DFT results

crystal, functional, remark, electronic contribution to the reaction energy [eV], "ΔrG at 200 °C, pi = 1 bar for every gas [eV]", "ΔrG at 300 °C, pi = 1 bar for every gas [eV]", "ΔrG at 400 °C, pi = 1 bar for every gas [eV]"
reaction MoCl4(g) + 1/2 H2(g) + NH3(g) → MoN(s) + 4 HCl(g), r2SCAN+rVV10//rev-vdW-DF2, "this method missed its lab check, putting depositions too far uphill", 0.65, -0.34, -0.49, -0.64
the reaction Ni(CH2CHCH2)2(g) → Ni(s) + 2 C2H2(g) + 2 CH3(g), RPBE//rev-vdW-DF2, "this method missed its lab check, putting depositions too far uphill", 6.06, 3.35, 2.86, 2.38